Calculated properties

1. clean (110) surface of InP, surface P atom (bonded to 3 In, and to Si of the adsorbate; 0.4 Å below the adsorbate-free surface's top heavy atom) beside reacted SiCl4 (split into Cl3Si (on P) and Cl (on In)), adsorbate coverage of 0.68 per nm²: r²SCAN on r²SCAN+rVV10 geometries (remark: other products may be lower) Bader charge of P (ground state) -1.18 e, Bader charge of P (with the core hole, counting its charge) -1.12 e